{"compound": "m-Hf₀.₅Zr₀.₅O₂ (011) slab in vacuum (P21/c, 8 cation layers)", "system": "ordered in alternate Hf and Zr planes, both in-plane lattice constants strained by +3%, zero adsorbate coverage", "method": "r²SCAN+rVV10", "remark": "not checked against measurements", "mean nearest-neighbor cation–anion distance in cation layer 7 from the face with higher E_vac [Å]": 2.136, "mean nearest-neighbor cation–anion distance in cation layer 8 from the face with higher E_vac [Å]": 2.068}
{"compound": "isolated slab with 8 metal-atom layers built from bulk ferroelectric Pca21 ZrO₂ in the (011) orientation", "system": "polar direction c, 38 Å² surface cell with 1 H⁺ attached to the negative face and 1 Cl⁻ to the positive face", "method": "r²SCAN+rVV10", "remark": "not checked against measurements", "average bond length in cation layer 7 from the positive polar surface [Å]": 2.154, "average bond length in cation layer 8 from the positive polar surface [Å]": 2.095}